First-principles data

With r2SCAN, we obtain for tetragonal Mn2FeGeN [P4/mmm, No. 123] a magnetization M of 0.54 μB/atom.

With r2SCAN, we obtain for TiRu4Al3 [I4/mmm] an interband imaginary permittivity ε″ at 0.5 eV of 53, an interband imaginary permittivity ε″ at 0.75 eV of 29, an interband imaginary permittivity ε″ at 1 eV of 19, an interband imaginary permittivity ε″ at 1.25 eV of 14, an interband imaginary permittivity ε″ at 1.5 eV of 13 and an interband imaginary permittivity ε″ at 2 eV of 9.6.

Calculations on monoclinic AgHgCl4 [P21/c, No. 14] with r2SCAN+rVV10 yield an average net Bader charge per Ag atom of 0.84 e, an average net Bader charge per Hg atom of 0.89 e and an average net Bader charge per Cl atom of -0.43 e.

Calculations on TiMo2Te6 [C2/m] with r2SCAN+rVV10 yield an interband imaginary permittivity ε″ at 3 eV of 15 and an interband imaginary permittivity ε″ at 5 eV of 8.0.

With HSE06, we obtain for La3AsTe2 [C2/m] a theoretical band gap of 0.00 eV.

With r2SCAN, we obtain for monoclinic Sr2BiCmO6 [P21/c, No. 14] an E_above_hull of 0.0 meV atom⁻¹, a cohesive energy Ec of 5.23 eV per atom, a theoretical density of 7.83 g/cc, a net magnetisation of 0.00 μB per formula unit and a heat of formation with spin-orbit effects included of -2.515 eV per atom.

With r2SCAN, we obtain for tetragonal Ba2MgPd4Ga3 [P-4m2, No. 115] a distance between the nearest palladium and gallium atoms of 2.56 Å, a distance between the nearest magnesium and palladium atoms of 2.67 Å and a distance between the nearest barium and palladium atoms of 3.43 Å.

Calculations on monoclinic ZrTiTe3 [P21/m, No. 11] with r2SCAN+rVV10 yield a distance between the nearest titanium and tellurium atoms of 2.70 Å and a distance between the nearest zirconium and tellurium atoms of 2.86 Å.